Calculated properties

The (001) facet of tolovkite (IrSbS) (space group P213) (film 15.1 angstroms in thickness) was studied in hybrid DFT (HSE06), where its calculated band gap equals 1.06 eV.
La4Zn4Si3Ge (space group C2) was studied in hybrid DFT (HSE06), where its calculated band gap equals 0.00 eV.
Within hybrid DFT (HSE06), the (100) surface of Ca2CdAsBi (space group Cmc21) (4.5 Å film) is found to have a calculated band gap of 0.65 eV.
A thin (110)-oriented layer of YbIr (approximately 12 Å thick) was studied in DFT (PBEsol) (remark: 4f levels left out), where its calculated band gap equals 0.00 eV.